Simulation summary

phonons alone in PBEsol, at 300 K, with spin-orbit coupling predicts that AgSn2Se3 in Immm has an electron-phonon resistivity at 300 K (SOC included) of 44.28 micro-ohm cm and an electron mean free path at 300 K including spin-orbit coupling of 4.8 nm.
phonons alone in PBEsol, at 300 K, with spin-orbit coupling gives TaV2C in Cmcm an electron-phonon resistivity at 300 K (SOC included) of 15.14 micro-ohm cm and an electron mean free path at 300 K including spin-orbit coupling of 10.1 nm.
phonons alone in PBEsol, at 300 K, with spin-orbit coupling predicts that Hf6NiSb2 in P-62m has an electron-phonon resistivity at 300 K (SOC included) of 45.50 micro-ohm cm and an electron mean free path at 300 K including spin-orbit coupling of 4.2 nm.
phonons alone in PBEsol, at 300 K, with spin-orbit coupling gives LiMg3Pb2 in Pn-3m an electron-phonon resistivity at 300 K (SOC included) of 49.06 micro-ohm cm and an electron mean free path at 300 K including spin-orbit coupling of 6.9 nm.
phonons alone in PBEsol, at 300 K, with spin-orbit coupling predicts that Pt2In3 in P-3m1 has an electron-phonon resistivity at 300 K (SOC included) of 10.61 micro-ohm cm and an electron mean free path at 300 K including spin-orbit coupling of 18.2 nm.
phonons alone in PBEsol, at 300 K, with spin-orbit coupling predicts that IrGe in Pnma has an electron-phonon resistivity at 300 K (SOC included) of 43.67 micro-ohm cm and an electron mean free path at 300 K including spin-orbit coupling of 2.9 nm.